{"compound": "ZnPt6Sb", "space_group": "Fm-3m", "method": "r2SCAN", "remark": "with spin-orbit coupling", "energy relative to competing phases [meV per atom]": 41}